Calculated properties

When an O atom (bonded to 1 In and 3 Ga; 2.55 Å from the defect) at an O vacancy holding two H (charge 0; as two H on metals; the missing O was bonded to 3 In and 1 Zn; nearest metals Zn at 1.9 Å, In at 2.2 Å, In at 2.2 Å, In at 2.3 Å and Ga at 3.1 Å) in a-InGaZnO4 (cooling rate 3 K/ps) is calculated with r²SCAN (remark: not checked against measurements; a learned potential made the glass; with the core hole its sign may differ), the initial-state contribution to the O 1s binding energy shift from the average over O atoms in the defect-free film is 0.31 eV and the defect-induced initial-state shift in the O 1s binding energy of the same atom is 0.01 eV.